Relaxed structures from a DFT study of these cases:
- a 2-atom Zn cluster on hydroxylated α-Al2O3(0001), with 15.3 bridging OH per nm²
- a single Zn adatom on hydroxylated α-Al2O3(0001), with 15.3 bridging OH per nm²
- a 3-atom Zn cluster on hydroxylated α-Al2O3(0001), with 15.3 bridging OH per nm²
- a 4-atom Zn cluster on hydroxylated α-Al2O3(0001), with 15.3 bridging OH per nm²
- a 5-atom Zn cluster on hydroxylated α-Al2O3(0001), with 15.3 bridging OH per nm²
- a 6-atom Zn cluster on hydroxylated α-Al2O3(0001), with 15.3 bridging OH per nm²

They can include metastable forms and reference structures, such as a clean host or a free molecule. Learned potentials proposed many of the starting structures, and made any amorphous part.

A slab (Al49H21O84Zn), relaxed in r2SCAN+rVV10 with the first 35 atoms held:
155
Lattice="12.5758 0 0 -6.2879 10.891 0 0 0 26" pbc="T T F"
Al 0.001 0 2
Al 8.085 1.556 2
Al 3.594 3.112 2
Al -0.897 4.668 2
Al 7.187 6.224 2
Al 2.696 7.78 2
Al -1.796 9.336 2
O 11.002 0.59 2.137
O 1.299 1.069 2.137
O 3.871 1.453 2.137
O 6.511 2.146 2.137
O 9.383 2.625 2.137
O -0.621 3.009 2.137
O 2.019 3.702 2.137
O 4.892 4.181 2.137
O 7.464 4.565 2.137
O -2.472 5.258 2.137
O 0.401 5.737 2.137
O 2.972 6.121 2.137
O 5.612 6.814 2.137
O -4.091 7.293 2.137
O -1.519 7.677 2.137
O 1.121 8.369 2.137
O 3.994 8.848 2.137
O 6.565 9.233 2.137
O -3.37 9.925 2.137
O -0.498 10.404 2.137
O 2.074 10.788 2.137
Al 5.39 1.038 3.002
Al 0.899 2.594 3.002
Al 8.984 4.149 3.002
Al 4.492 5.705 3.002
Al 0.001 7.261 3.002
Al -4.49 8.817 3.002
Al 3.594 10.373 3.002
Al 2.695 0.519 3.279
Al 10.78 2.075 3.278
Al 6.289 3.631 3.278
Al 1.797 5.187 3.279
Al -2.694 6.743 3.278
Al 5.39 8.299 3.278
Al 0.899 9.854 3.278
O 4.275 0.065 4.28
O 6.789 0.56 4.277
O 9.597 0.933 4.278
O -0.216 1.621 4.279
O 2.298 2.116 4.278
O 5.106 2.489 4.278
O 7.869 3.177 4.28
O 10.383 3.672 4.277
O 0.614 4.044 4.278
O 3.378 4.732 4.28
O 5.891 5.228 4.278
O 8.699 5.601 4.278
O -1.114 6.288 4.28
O 1.4 6.783 4.277
O 4.208 7.156 4.279
O 6.97 7.844 4.28
O -3.092 8.339 4.278
O -0.284 8.712 4.278
O 2.479 9.4 4.279
O 4.993 9.895 4.277
O -4.776 10.268 4.279
Al 7.188 6.222 5.149
Al 0.001 -0.001 5.153
Al 8.085 1.555 5.153
Al 3.594 3.11 5.154
Al -0.896 4.666 5.154
Al 2.696 7.778 5.152
Al -1.795 9.334 5.154
Al 5.387 1.038 5.61
Al 0.896 2.594 5.611
Al 8.982 4.149 5.609
Al 4.488 5.706 5.61
Al -0.002 7.261 5.61
Al -4.494 8.818 5.609
Al 3.59 10.375 5.609
O 8.361 0.121 6.465
O 11.185 0.477 6.468
O 1.112 0.964 6.468
O 3.871 1.677 6.466
O 6.693 2.033 6.469
O 9.196 2.521 6.467
O -0.621 3.232 6.465
O 2.203 3.589 6.47
O 4.706 4.078 6.468
O 7.463 4.787 6.463
O -2.288 5.144 6.468
O 0.214 5.633 6.467
O 2.973 6.345 6.466
O 5.795 6.701 6.475
O 8.299 7.187 6.466
O -1.519 7.9 6.465
O 1.303 8.256 6.469
O 3.805 8.745 6.465
O 6.564 9.454 6.467
O -3.189 9.811 6.47
O -0.685 10.3 6.467
Al 2.698 0.517 7.391
Al 10.78 2.073 7.391
Al 6.288 3.628 7.39
Al 1.798 5.185 7.392
Al -2.689 6.741 7.39
Al 5.385 8.3 7.386
Al 0.898 9.852 7.39
Al 12.556 0.022 7.723
Al 8.062 1.575 7.723
Al 3.571 3.132 7.725
Al -0.919 4.687 7.723
Al 7.172 6.235 7.714
Al 2.671 7.799 7.721
Al -1.818 9.355 7.724
O 6.936 0.443 8.611
O 9.603 1.1 8.57
O -0.423 1.541 8.63
O 2.446 1.998 8.611
O 5.113 2.659 8.571
O 7.662 3.098 8.628
O -2.046 3.555 8.611
H 8.418 3.71 8.649
O 0.622 4.21 8.57
O 3.17 4.653 8.63
O 6.047 5.117 8.618
O 8.71 5.764 8.565
O -1.32 6.209 8.629
O 1.549 6.667 8.612
O 4.215 7.331 8.578
O 6.783 7.772 8.621
O -2.947 8.223 8.609
H 7.536 8.393 8.616
O -0.277 8.878 8.57
O 2.272 9.321 8.628
O 5.137 9.781 8.603
H 3.024 9.938 8.647
O -4.769 10.431 8.569
O -2.219 10.876 8.63
H 4.823 0.599 8.653
H 0.33 2.156 8.654
H 3.924 5.267 8.661
H -0.567 6.823 8.654
H 7.33 0.161 9.44
H 2.837 1.716 9.442
H -1.652 3.274 9.441
H 6.447 4.817 9.439
H 1.942 6.386 9.442
H -2.561 7.941 9.443
H 9.765 1.363 9.476
H 5.276 2.917 9.479
H 0.787 4.468 9.477
H 8.889 5.993 9.478
H 4.335 7.623 9.484
H -0.113 9.136 9.476
H 5.491 9.533 9.462
H -4.604 10.685 9.478
Zn 6.642 7.402 11.153

A slab (Al49H21O84Zn), relaxed in r2SCAN+rVV10 with the first 35 atoms held:
155
Lattice="12.5758 0 0 -6.2879 10.891 0 0 0 26" pbc="T T F"
Al 0.001 0 2
Al 8.085 1.556 2
Al 3.594 3.112 2
Al -0.897 4.668 2
Al 7.187 6.224 2
Al 2.696 7.78 2
Al -1.796 9.336 2
O 11.002 0.59 2.137
O 1.299 1.069 2.137
O 3.871 1.453 2.137
O 6.511 2.146 2.137
O 9.383 2.625 2.137
O -0.621 3.009 2.137
O 2.019 3.702 2.137
O 4.892 4.181 2.137
O 7.464 4.565 2.137
O -2.472 5.258 2.137
O 0.401 5.737 2.137
O 2.972 6.121 2.137
O 5.612 6.814 2.137
O -4.091 7.293 2.137
O -1.519 7.677 2.137
O 1.121 8.369 2.137
O 3.994 8.848 2.137
O 6.565 9.233 2.137
O -3.37 9.925 2.137
O -0.498 10.404 2.137
O 2.074 10.788 2.137
Al 5.39 1.038 3.002
Al 0.899 2.594 3.002
Al 8.984 4.149 3.002
Al 4.492 5.705 3.002
Al 0.001 7.261 3.002
Al -4.49 8.817 3.002
Al 3.594 10.373 3.002
Al 2.695 0.519 3.281
Al 10.78 2.075 3.281
Al 6.289 3.631 3.281
Al 1.797 5.187 3.281
Al -2.693 6.743 3.28
Al 5.39 8.299 3.281
Al 0.899 9.854 3.281
O 4.275 0.065 4.281
O 6.788 0.559 4.278
O 9.597 0.933 4.279
O -0.216 1.621 4.28
O 2.297 2.115 4.279
O 5.106 2.489 4.279
O 7.869 3.178 4.281
O 10.382 3.671 4.278
O 0.615 4.044 4.279
O 3.377 4.733 4.281
O 5.89 5.228 4.279
O 8.7 5.6 4.278
O -1.114 6.288 4.28
O 1.399 6.782 4.278
O 4.209 7.156 4.28
O 6.97 7.845 4.281
O -3.093 8.338 4.279
O -0.284 8.712 4.279
O 2.479 9.401 4.28
O 4.992 9.894 4.278
O -4.776 10.267 4.28
Al 7.188 6.222 5.146
Al 0 0 5.152
Al 8.085 1.555 5.152
Al 3.594 3.11 5.153
Al -0.896 4.666 5.152
Al 2.695 7.778 5.15
Al -1.795 9.334 5.152
Al 5.387 1.038 5.612
Al 0.897 2.594 5.613
Al 8.982 4.149 5.611
Al 4.488 5.706 5.613
Al -0.003 7.261 5.612
Al -4.493 8.818 5.611
Al 3.59 10.375 5.611
O 8.359 0.121 6.463
O 11.187 0.479 6.466
O 1.113 0.963 6.467
O 3.869 1.677 6.465
O 6.693 2.034 6.468
O 9.196 2.52 6.466
O -0.622 3.232 6.464
O 2.204 3.59 6.469
O 4.706 4.077 6.468
O 7.46 4.787 6.461
O -2.287 5.146 6.466
O 0.215 5.631 6.467
O 2.971 6.345 6.465
O 5.796 6.704 6.474
O 8.299 7.186 6.466
O -1.521 7.9 6.464
O 1.304 8.257 6.467
O 3.805 8.743 6.464
O 6.562 9.453 6.467
O -3.187 9.813 6.468
O -0.685 10.299 6.466
Al 2.698 0.518 7.39
Al 10.78 2.073 7.389
Al 6.287 3.627 7.389
Al 1.798 5.185 7.391
Al -2.688 6.741 7.388
Al 5.382 8.301 7.385
Al 0.898 9.852 7.389
Al 12.556 0.023 7.724
Al 8.062 1.576 7.723
Al 3.57 3.132 7.725
Al -0.919 4.687 7.724
Al 7.174 6.231 7.709
Al 2.67 7.799 7.721
Al -1.818 9.355 7.724
O 6.934 0.444 8.607
O 9.602 1.101 8.569
O -0.424 1.541 8.629
O 2.444 1.998 8.608
O 5.113 2.66 8.57
O 7.661 3.099 8.625
O -2.046 3.556 8.609
H 8.416 3.711 8.647
O 0.621 4.21 8.568
O 3.169 4.653 8.629
O 6.046 5.12 8.616
O 8.711 5.764 8.563
O -1.321 6.209 8.627
O 1.548 6.668 8.61
O 4.215 7.333 8.577
O 6.79 7.773 8.622
O -2.949 8.224 8.606
H 7.54 8.397 8.608
O -0.278 8.877 8.567
O 2.271 9.321 8.625
O 5.132 9.784 8.595
H 3.021 9.939 8.643
O -4.769 10.43 8.568
O -2.22 10.876 8.629
H 4.821 0.599 8.654
H 0.329 2.156 8.654
H 3.922 5.267 8.662
H -0.569 6.825 8.653
H 7.318 0.164 9.441
H 2.824 1.719 9.444
H -1.66 3.276 9.442
H 6.437 4.823 9.443
H 1.932 6.389 9.444
H -2.579 7.947 9.448
H 9.766 1.357 9.476
H 5.277 2.911 9.479
H 0.79 4.461 9.476
H 8.892 5.977 9.478
H 4.327 7.608 9.489
H -0.11 9.124 9.476
H 5.437 9.559 9.478
H -4.601 10.666 9.48
Zn 6.572 7.464 11.031

A slab (Al49H21O84Zn), relaxed in r2SCAN+rVV10 with the first 35 atoms held:
155
Lattice="12.5758 0 0 -6.2879 10.891 0 0 0 26" pbc="T T F"
Al 0.001 0 2
Al 8.085 1.556 2
Al 3.594 3.112 2
Al -0.897 4.668 2
Al 7.187 6.224 2
Al 2.696 7.78 2
Al -1.796 9.336 2
O 11.002 0.59 2.137
O 1.299 1.069 2.137
O 3.871 1.453 2.137
O 6.511 2.146 2.137
O 9.383 2.625 2.137
O -0.621 3.009 2.137
O 2.019 3.702 2.137
O 4.892 4.181 2.137
O 7.464 4.565 2.137
O -2.472 5.258 2.137
O 0.401 5.737 2.137
O 2.972 6.121 2.137
O 5.612 6.814 2.137
O -4.091 7.293 2.137
O -1.519 7.677 2.137
O 1.121 8.369 2.137
O 3.994 8.848 2.137
O 6.565 9.233 2.137
O -3.37 9.925 2.137
O -0.498 10.404 2.137
O 2.074 10.788 2.137
Al 5.39 1.038 3.002
Al 0.899 2.594 3.002
Al 8.984 4.149 3.002
Al 4.492 5.705 3.002
Al 0.001 7.261 3.002
Al -4.49 8.817 3.002
Al 3.594 10.373 3.002
Al 2.695 0.519 3.282
Al 10.78 2.075 3.281
Al 6.289 3.631 3.281
Al 1.797 5.187 3.282
Al -2.694 6.743 3.281
Al 5.39 8.299 3.281
Al 0.899 9.854 3.281
O 4.275 0.065 4.28
O 6.788 0.56 4.277
O 9.597 0.933 4.278
O -0.216 1.621 4.28
O 2.297 2.115 4.278
O 5.106 2.489 4.279
O 7.869 3.177 4.28
O 10.382 3.671 4.277
O 0.615 4.044 4.279
O 3.378 4.733 4.281
O 5.89 5.228 4.278
O 8.699 5.601 4.278
O -1.114 6.289 4.28
O 1.399 6.783 4.278
O 4.208 7.156 4.28
O 6.97 7.844 4.281
O -3.093 8.339 4.278
O -0.284 8.712 4.278
O 2.479 9.4 4.28
O 4.992 9.895 4.278
O -4.776 10.267 4.279
Al 7.188 6.222 5.147
Al 0.001 -0.001 5.151
Al 8.085 1.555 5.152
Al 3.594 3.11 5.153
Al -0.896 4.666 5.152
Al 2.696 7.778 5.15
Al -1.795 9.334 5.152
Al 5.387 1.038 5.612
Al 0.896 2.594 5.613
Al 8.982 4.149 5.611
Al 4.488 5.706 5.613
Al -0.002 7.261 5.611
Al -4.493 8.818 5.61
Al 3.589 10.375 5.611
O 8.36 0.121 6.463
O 11.186 0.478 6.466
O 1.113 0.963 6.467
O 3.869 1.678 6.464
O 6.693 2.034 6.467
O 9.196 2.52 6.466
O -0.623 3.232 6.464
O 2.203 3.59 6.468
O 4.706 4.077 6.468
O 7.46 4.788 6.46
O -2.288 5.145 6.466
O 0.214 5.632 6.466
O 2.972 6.345 6.465
O 5.796 6.702 6.475
O 8.299 7.186 6.466
O -1.521 7.901 6.463
O 1.304 8.257 6.467
O 3.805 8.744 6.464
O 6.563 9.454 6.466
O -3.188 9.812 6.468
O -0.685 10.299 6.466
Al 2.697 0.518 7.389
Al 10.78 2.073 7.388
Al 6.288 3.627 7.387
Al 1.798 5.185 7.39
Al -2.688 6.74 7.387
Al 5.383 8.301 7.384
Al 0.898 9.853 7.388
Al 12.555 0.023 7.722
Al 8.062 1.575 7.723
Al 3.571 3.132 7.724
Al -0.919 4.687 7.723
Al 7.173 6.233 7.71
Al 2.67 7.799 7.72
Al -1.818 9.355 7.723
O 6.936 0.443 8.607
O 9.603 1.101 8.568
O -0.424 1.541 8.628
O 2.445 1.998 8.607
O 5.113 2.661 8.569
O 7.66 3.098 8.624
O -2.046 3.555 8.607
H 8.416 3.71 8.648
O 0.621 4.211 8.568
O 3.169 4.653 8.629
O 6.047 5.119 8.615
O 8.71 5.764 8.561
O -1.321 6.209 8.626
O 1.548 6.667 8.609
O 4.215 7.333 8.576
O 6.787 7.773 8.621
O -2.948 8.223 8.605
H 7.537 8.396 8.611
O -0.278 8.878 8.567
O 2.271 9.32 8.625
O 5.136 9.781 8.599
H 3.021 9.939 8.646
O -4.769 10.43 8.567
O -2.221 10.876 8.627
H 4.821 0.599 8.653
H 0.328 2.157 8.654
H 3.921 5.267 8.662
H -0.569 6.824 8.654
H 7.32 0.163 9.44
H 2.828 1.718 9.442
H -1.661 3.275 9.441
H 6.44 4.818 9.439
H 1.934 6.387 9.442
H -2.576 7.944 9.444
H 9.767 1.356 9.475
H 5.277 2.912 9.477
H 0.789 4.462 9.475
H 8.893 5.976 9.476
H 4.328 7.62 9.485
H -0.111 9.127 9.475
H 5.474 9.542 9.466
H -4.602 10.675 9.477
Zn 6.623 7.396 11.071

A slab (Al49H21O84Zn), relaxed in PBEsol with the first 35 atoms held:
155
Lattice="12.5758 0 0 -6.2879 10.891 0 0 0 26" pbc="T T F"
Al 0.001 0 2
Al 8.085 1.556 2
Al 3.594 3.112 2
Al -0.897 4.668 2
Al 7.187 6.224 2
Al 2.696 7.78 2
Al -1.796 9.336 2
O 11.002 0.59 2.137
O 1.299 1.069 2.137
O 3.871 1.453 2.137
O 6.511 2.146 2.137
O 9.383 2.625 2.137
O -0.621 3.009 2.137
O 2.019 3.702 2.137
O 4.892 4.181 2.137
O 7.464 4.565 2.137
O -2.472 5.258 2.137
O 0.401 5.737 2.137
O 2.972 6.121 2.137
O 5.612 6.814 2.137
O -4.091 7.293 2.137
O -1.519 7.677 2.137
O 1.121 8.369 2.137
O 3.994 8.848 2.137
O 6.565 9.233 2.137
O -3.37 9.925 2.137
O -0.498 10.404 2.137
O 2.074 10.788 2.137
Al 5.39 1.038 3.002
Al 0.899 2.594 3.002
Al 8.984 4.149 3.002
Al 4.492 5.705 3.002
Al 0.001 7.261 3.002
Al -4.49 8.817 3.002
Al 3.594 10.373 3.002
Al 2.695 0.519 3.293
Al 10.78 2.075 3.293
Al 6.289 3.631 3.293
Al 1.797 5.187 3.293
Al -2.694 6.743 3.292
Al 5.39 8.299 3.293
Al 0.899 9.854 3.293
O 4.274 0.067 4.29
O 6.787 0.557 4.287
O 9.6 0.933 4.288
O -0.217 1.623 4.29
O 2.296 2.113 4.288
O 5.109 2.489 4.288
O 7.867 3.179 4.29
O 10.381 3.669 4.287
O 0.618 4.044 4.288
O 3.376 4.735 4.291
O 5.889 5.226 4.288
O 8.702 5.6 4.288
O -1.115 6.29 4.29
O 1.398 6.78 4.288
O 4.212 7.156 4.29
O 6.968 7.847 4.291
O -3.094 8.336 4.288
O -0.281 8.712 4.288
O 2.478 9.402 4.29
O 4.991 9.892 4.288
O -4.773 10.267 4.289
Al 0.001 -0.001 5.165
Al 8.085 1.554 5.165
Al 3.594 3.11 5.165
Al -0.896 4.666 5.165
Al 7.188 6.222 5.161
Al 2.696 7.778 5.164
Al -1.795 9.333 5.165
Al 5.386 1.038 5.624
Al 0.896 2.593 5.625
Al 8.982 4.149 5.623
Al 4.489 5.706 5.625
Al -0.003 7.261 5.624
Al -4.494 8.818 5.623
Al 3.59 10.374 5.624
O 8.359 0.122 6.48
O 11.187 0.478 6.486
O 1.113 0.962 6.485
O 3.868 1.678 6.482
O 6.694 2.034 6.487
O 9.196 2.519 6.484
O -0.623 3.233 6.481
O 2.204 3.589 6.487
O 4.706 4.077 6.486
O 7.46 4.789 6.479
O -2.287 5.145 6.486
O 0.214 5.631 6.484
O 2.97 6.346 6.482
O 5.797 6.703 6.494
O 8.299 7.186 6.485
O -1.522 7.901 6.48
O 1.304 8.257 6.486
O 3.805 8.742 6.483
O 6.561 9.455 6.484
O -3.187 9.812 6.488
O -0.685 10.298 6.484
Al 2.697 0.518 7.409
Al 10.78 2.073 7.409
Al 6.288 3.628 7.408
Al 1.798 5.185 7.409
Al -2.689 6.741 7.408
Al 5.384 8.3 7.408
Al 0.899 9.853 7.408
Al 7.171 6.236 7.741
Al 2.668 7.8 7.749
Al 12.554 0.022 7.751
Al 8.06 1.577 7.75
Al 3.569 3.133 7.752
Al -0.921 4.688 7.751
Al -1.819 9.357 7.751
O 6.931 0.439 8.645
O 9.605 1.086 8.597
O 2.441 1.993 8.645
O 5.116 2.645 8.598
O -2.049 3.55 8.646
O 0.624 4.194 8.596
O 8.713 5.748 8.592
O 1.543 6.661 8.646
O 4.217 7.314 8.603
O -2.949 8.217 8.644
H 7.549 8.414 8.649
O -0.274 8.862 8.596
O 5.126 9.778 8.633
O -4.765 10.414 8.596
H 4.839 0.617 8.673
O -0.419 1.55 8.661
H 0.346 2.174 8.673
O 7.665 3.108 8.658
H 8.434 3.729 8.668
O 3.173 4.662 8.661
O 6.043 5.112 8.654
H 3.938 5.286 8.678
O -1.316 6.218 8.659
H -0.55 6.842 8.672
O 6.789 7.779 8.655
O 2.275 9.331 8.657
H 3.041 9.955 8.665
O -2.215 10.885 8.661
H 7.376 0.12 9.448
H -1.603 3.23 9.448
H 6.495 4.777 9.448
H 9.769 1.384 9.503
H 2.883 1.675 9.45
H 5.28 2.938 9.505
H 0.794 4.486 9.503
H 8.892 6.013 9.505
H 1.987 6.344 9.451
H 4.348 7.614 9.518
H -2.511 7.899 9.451
H -0.105 9.152 9.503
H 5.497 9.505 9.489
H -4.597 10.698 9.505
Zn 6.391 7.455 11.167

A slab (Al49H21O84Zn), relaxed in rev-vdW-DF2 with the first 35 atoms held:
155
Lattice="12.5758 0 0 -6.2879 10.891 0 0 0 26" pbc="T T F"
Al 0.001 0 2
Al 8.085 1.556 2
Al 3.594 3.112 2
Al -0.897 4.668 2
Al 7.187 6.224 2
Al 2.696 7.78 2
Al -1.796 9.336 2
O 11.002 0.59 2.137
O 1.299 1.069 2.137
O 3.871 1.453 2.137
O 6.511 2.146 2.137
O 9.383 2.625 2.137
O -0.621 3.009 2.137
O 2.019 3.702 2.137
O 4.892 4.181 2.137
O 7.464 4.565 2.137
O -2.472 5.258 2.137
O 0.401 5.737 2.137
O 2.972 6.121 2.137
O 5.612 6.814 2.137
O -4.091 7.293 2.137
O -1.519 7.677 2.137
O 1.121 8.369 2.137
O 3.994 8.848 2.137
O 6.565 9.233 2.137
O -3.37 9.925 2.137
O -0.498 10.404 2.137
O 2.074 10.788 2.137
Al 5.39 1.038 3.002
Al 0.899 2.594 3.002
Al 8.984 4.149 3.002
Al 4.492 5.705 3.002
Al 0.001 7.261 3.002
Al -4.49 8.817 3.002
Al 3.594 10.373 3.002
Al 2.695 0.519 3.301
Al 10.78 2.075 3.301
Al 6.289 3.631 3.301
Al 1.797 5.187 3.301
Al -2.694 6.743 3.301
Al 5.39 8.299 3.301
Al 0.899 9.854 3.301
O 4.273 0.066 4.3
O 6.788 0.557 4.297
O 9.599 0.934 4.298
O -0.218 1.622 4.3
O 2.298 2.113 4.298
O 5.108 2.49 4.298
O 7.867 3.178 4.3
O 10.382 3.669 4.297
O 0.617 4.046 4.298
O 3.375 4.734 4.301
O 5.89 5.225 4.298
O 8.701 5.602 4.298
O -1.116 6.29 4.3
O 1.399 6.78 4.298
O 4.21 7.157 4.299
O 6.968 7.846 4.301
O -3.092 8.336 4.298
O -0.282 8.713 4.298
O 2.477 9.402 4.3
O 4.992 9.892 4.298
O -4.773 10.269 4.299
Al 0.001 -0.001 5.179
Al 8.085 1.554 5.179
Al 3.595 3.11 5.18
Al -0.896 4.666 5.179
Al 7.188 6.222 5.176
Al 2.696 7.778 5.178
Al -1.795 9.334 5.179
Al 5.387 1.038 5.641
Al 0.896 2.594 5.641
Al 8.981 4.149 5.64
Al 4.489 5.706 5.641
Al -0.002 7.261 5.641
Al -4.494 8.818 5.64
Al 3.59 10.374 5.64
O 8.359 0.12 6.502
O 11.186 0.48 6.505
O 1.114 0.963 6.506
O 3.868 1.676 6.503
O 6.693 2.035 6.507
O 9.198 2.52 6.505
O -0.624 3.231 6.502
O 2.203 3.591 6.507
O 4.707 4.077 6.506
O 7.46 4.787 6.501
O -2.288 5.147 6.506
O 0.216 5.631 6.505
O 2.97 6.343 6.504
O 5.795 6.704 6.511
O 8.301 7.186 6.505
O -1.522 7.899 6.502
O 1.304 8.259 6.506
O 3.808 8.743 6.504
O 6.561 9.454 6.504
O -3.188 9.814 6.507
O -0.683 10.299 6.505
Al 2.698 0.518 7.436
Al 10.781 2.073 7.436
Al 6.289 3.628 7.435
Al 1.799 5.185 7.437
Al -2.69 6.741 7.435
Al 5.388 8.298 7.436
Al 0.9 9.853 7.436
Al 12.555 0.022 7.776
Al 8.061 1.577 7.776
Al 3.57 3.133 7.778
Al -0.92 4.688 7.777
Al 7.169 6.239 7.769
Al 2.671 7.8 7.774
Al -1.819 9.356 7.777
O 9.605 1.087 8.627
O 5.115 2.644 8.627
O 0.624 4.197 8.626
O 8.712 5.75 8.621
O 4.216 7.314 8.633
O -0.275 8.864 8.625
O -4.766 10.417 8.626
O 6.925 0.445 8.669
H 4.837 0.612 8.715
O -0.418 1.547 8.691
O 2.434 2 8.67
H 0.344 2.169 8.715
O 7.666 3.104 8.689
O 10.52 3.556 8.671
H 8.43 3.724 8.71
O 3.175 4.659 8.692
O 6.033 5.116 8.675
H 3.937 5.28 8.721
O -1.316 6.215 8.69
O 1.537 6.668 8.671
H -0.554 6.837 8.715
O 6.782 7.775 8.686
O -2.956 8.224 8.669
H 7.542 8.404 8.69
O 2.277 9.327 8.689
O 5.124 9.783 8.662
H 3.039 9.951 8.708
O -2.215 10.882 8.691
H 7.325 0.156 9.505
H 9.77 1.354 9.541
H 2.832 1.711 9.507
H 5.281 2.908 9.543
H -1.654 3.267 9.505
H 0.793 4.46 9.541
H 6.439 4.813 9.503
H 8.893 5.986 9.542
H 1.938 6.38 9.506
H 4.348 7.597 9.55
H -2.563 7.935 9.508
H -0.106 9.124 9.541
H 5.477 9.53 9.53
H -4.597 10.675 9.543
Zn 6.551 7.446 11.436

A slab (Al49H21O84Zn2), relaxed in r2SCAN+rVV10 with the first 35 atoms held:
156
Lattice="12.5758 0 0 -6.2879 10.891 0 0 0 26" pbc="T T F"
Al 0.001 0 2
Al 8.085 1.556 2
Al 3.594 3.112 2
Al -0.897 4.668 2
Al 7.187 6.224 2
Al 2.696 7.78 2
Al -1.796 9.336 2
O 11.002 0.59 2.137
O 1.299 1.069 2.137
O 3.871 1.453 2.137
O 6.511 2.146 2.137
O 9.383 2.625 2.137
O -0.621 3.009 2.137
O 2.019 3.702 2.137
O 4.892 4.181 2.137
O 7.464 4.565 2.137
O -2.472 5.258 2.137
O 0.401 5.737 2.137
O 2.972 6.121 2.137
O 5.612 6.814 2.137
O -4.091 7.293 2.137
O -1.519 7.677 2.137
O 1.121 8.369 2.137
O 3.994 8.848 2.137
O 6.565 9.233 2.137
O -3.37 9.925 2.137
O -0.498 10.404 2.137
O 2.074 10.788 2.137
Al 5.39 1.038 3.002
Al 0.899 2.594 3.002
Al 8.984 4.149 3.002
Al 4.492 5.705 3.002
Al 0.001 7.261 3.002
Al -4.49 8.817 3.002
Al 3.594 10.373 3.002
Al 2.695 0.52 3.281
Al 10.78 2.075 3.281
Al 6.289 3.631 3.281
Al 1.797 5.187 3.281
Al -2.694 6.742 3.281
Al 5.39 8.298 3.281
Al 0.9 9.854 3.281
O 4.274 0.065 4.282
O 6.788 0.559 4.279
O 9.597 0.933 4.278
O -0.216 1.622 4.28
O 2.298 2.115 4.278
O 5.105 2.488 4.28
O 7.868 3.177 4.281
O 10.381 3.671 4.278
O 0.614 4.045 4.279
O 3.377 4.733 4.281
O 5.89 5.226 4.278
O 8.699 5.601 4.279
O -1.114 6.289 4.281
O 1.399 6.782 4.278
O 4.208 7.156 4.279
O 6.971 7.845 4.281
O -3.092 8.34 4.28
O -0.283 8.712 4.278
O 2.479 9.4 4.28
O 4.992 9.894 4.278
O -4.774 10.268 4.281
Al 0.001 -0.001 5.149
Al -1.794 9.333 5.146
Al 8.086 1.555 5.152
Al 3.594 3.111 5.152
Al -0.898 4.666 5.152
Al 7.187 6.222 5.152
Al 2.697 7.777 5.152
Al 5.388 1.039 5.612
Al 0.895 2.596 5.612
Al 8.979 4.149 5.612
Al 4.489 5.705 5.613
Al 0.001 7.26 5.611
Al -4.494 8.818 5.612
Al 3.59 10.373 5.612
O 8.359 0.121 6.463
O 11.185 0.478 6.466
O 1.111 0.965 6.465
O 3.867 1.673 6.468
O 6.694 2.034 6.468
O 9.196 2.519 6.466
O -0.624 3.232 6.463
O 2.204 3.59 6.466
O 4.706 4.074 6.468
O 7.462 4.789 6.465
O -2.289 5.145 6.467
O 0.214 5.63 6.466
O 2.97 6.344 6.465
O 5.797 6.702 6.467
O 8.3 7.189 6.467
O -1.522 7.899 6.46
O 1.306 8.257 6.467
O 3.807 8.743 6.466
O 6.564 9.457 6.465
O -3.189 9.813 6.48
O -0.685 10.297 6.466
Al 2.688 0.522 7.386
Al 10.778 2.074 7.39
Al 6.291 3.63 7.394
Al 1.798 5.185 7.39
Al -2.695 6.737 7.386
Al 5.388 8.297 7.388
Al 0.906 9.853 7.389
Al 12.548 0.019 7.718
Al 8.062 1.577 7.725
Al 3.574 3.135 7.724
Al -0.921 4.686 7.723
Al 7.165 6.242 7.723
Al 2.674 7.799 7.725
Al -1.806 9.344 7.71
O 6.931 0.445 8.604
H 4.843 0.615 8.622
O 9.603 1.099 8.567
O -0.424 1.541 8.625
O 2.442 2.001 8.602
H 0.324 2.162 8.645
O 5.112 2.652 8.569
O 7.66 3.097 8.628
O -2.05 3.556 8.605
O 0.62 4.21 8.568
O 3.169 4.653 8.628
O 6.037 5.114 8.608
O 8.706 5.777 8.572
O -1.318 6.211 8.624
O 1.546 6.667 8.608
H -0.558 6.817 8.643
O 4.216 7.323 8.568
O 6.765 7.771 8.619
O -2.924 8.227 8.625
H 7.512 8.392 8.638
O -0.271 8.877 8.564
O 2.272 9.321 8.627
O 5.139 9.78 8.607
O -4.773 10.447 8.586
O -2.196 10.882 8.622
H 8.412 3.712 8.658
H 3.922 5.268 8.655
H 3.025 9.936 8.655
H -1.677 3.284 9.447
H 1.926 6.389 9.445
H -2.495 7.893 9.419
H 5.516 9.505 9.447
H 7.291 0.174 9.451
H 9.772 1.341 9.477
H 2.777 1.774 9.474
H 5.28 2.881 9.483
H 0.787 4.458 9.477
H 6.409 4.845 9.451
H 8.852 6.036 9.484
H 4.388 7.564 9.478
H -0.088 9.096 9.478
H -4.69 10.783 9.482
Zn -2.504 10.533 11.043
Zn -4.427 8.286 11.478
